Simulation summary

- Ni$_2$Ga$_2$Al (P-3m1), (01-12) surface plane, non-spin-polarized: r2SCAN surface energy σ 1.8 J/m^2
- cubic GaV$_4$S$_8$: r2SCAN density 3.85 g/cc, ΔE vs. competing phases -19 meV per atom, cohesive energy 4.61 eV per atom
- NiPd$_3$Te$_4$Se$_4$ (P3m1): r²SCAN+rVV10 cell volume per atom 21 Å³ per atom
- HfTiN$_2$ (P4/mmm): r2SCAN magnetic moment 0.0 μ_B/atom
- KCuZrTeSe$_2$ (Pnma): HSE06 calculated E$_g$^dir 0.58 eV, calculated E$_g$^SOC 0.50 eV
- Cd$_{14}$SnSe$_{16}$ (Cm), Cu interstitial (Cu$_{\mathrm{i}}$): r²SCAN+rVV10 (remark: may include the filling of a band) interstitial copper binding energy 0.04 eV
- beta-Sr$_2$SiO$_4$ (P2$_1$/c): r²SCAN+U ΔSCF, scaled to measurement estimated lowest 4f→5d absorption energy of Ce³⁺ 3.61 eV
- GaVO$_4$ (I-4), (100) surface plane: the study of adsorption in HSE06 (starting from r²SCAN's structures) hybrid-DFT (HSE06) adsorption energy for *H -0.36 eV
- Pt$_3$AuPb$_4$ (P-3m1), (10-10) surface plane, slab: large: RPBE E$_{ad}$ of H using RPBE -0.23 eV, E$_{ad}$ of S using RPBE -0.40 eV, DFT-RPBE ΔΔE_ads(H − S) 0.16 eV
- Ba$_2$SF$_2$ (P-3m1): HSE06 calculated electronic band gap 4.4 eV
- ZrSn$_3$O$_8$ (P-42$_1$m): HSE06 calculated electronic band gap 3.4 eV
- MnAl$_7$Nb$_8$O$_{31}$F (Pm): r2SCAN (remark: the magnetic order is undecided) largest atomic magnetic moment 4.01 Bohr magnetons, saturation magnetisation μ_0M_s 0.10 T, energy by which FM order is favored over the best competing order 0.0 meV per magnetic atom
- HgCd3Te2Se2 (Pmn21), (110) surface: r²SCAN+rVV10 surface energy σ 0.3 J/m^2
- Cu$_3$AsTe$_4$ (I-42m), neutral Cu vacancy defect (v$_{\mathrm{Cu}}$): r²SCAN+rVV10 ΔM$_{tot}$ per vacancy 0.00 Bohr magnetons
- SbSe$_2$ (C2/m): r²SCAN+rVV10 ΔE$_f$ -0.2 eV per atom
- Co$_4$Pt$_{20}$SiP$_3$ (P4/mmm): r2SCAN G 85 GPa, Young modulus 227 GPa